Crystal & Symmetry & Case & Method & Remark & Result \\
\hline
aluminum nitride & - & substitutional C on the N site complexed with substitutional Li on the Al site, charge 0, spin 1/2, about Cs symmetry, nucleus: Li with 3 N at 1.89 to 2.00 Å, part of the defect, 3.36 Å from the atom with the most spin & DD-PBE0 on HSE06 geometries & this charge is never the stable one & isotropic hyperfine constant a(⁷Li) 0.06 MHz; dipolar HFCC A$_{dip}$ of ⁷Li (A∥ = A$_{iso}$ + 2A_dip) 0.57 MHz; nuclear quadrupole coupling constant of lithium-7 -0.50 MHz; N↑ − N↓ in the atom's Voronoi cell 0.000 electrons \\
monoclinic HfO2 & P21/c & N on O's site next to interstitial Li, charge +1, spin 1/2, on the O site with 3 Hf at a mean 2.08 Å, about C1 symmetry, nucleus: Li with 4 O at 1.81 to 2.27 Å, 1 N at 2.11 Å and 3 Hf at 2.46 to 2.75 Å, part of the defect, 2.11 Å from the atom with the most spin & HSE & this charge is never the stable one & isotropic hyperfine constant a(⁷Li) -1.19 MHz; dipolar HFCC A$_{dip}$ of ⁷Li (A∥ = A$_{iso}$ + 2A_dip) 2.33 MHz; nuclear quadrupole coupling constant of lithium-7 0.24 MHz; nuclear quadrupole coupling asymmetry η 0.68; N↑ − N↓ in the atom's Voronoi cell 0.002 electrons \\
gallium(III) nitride & - & substitutional Li on the Ga site complexed with substitutional Si on the Ga site, charge 0, spin 1/2, about Cs symmetry, nucleus: Li with 3 N at 1.95 to 2.02 Å, part of the defect, 2.47 Å from the atom with the most spin & r2SCAN on HSE06 geometries & - & isotropic hyperfine constant a(⁷Li) -7.00 MHz; dipolar HFCC A$_{dip}$ of ⁷Li (A∥ = A$_{iso}$ + 2A_dip) 2.09 MHz; nuclear quadrupole coupling constant of lithium-7 -0.39 MHz; N↑ − N↓ in the atom's Voronoi cell 0.016 electrons \\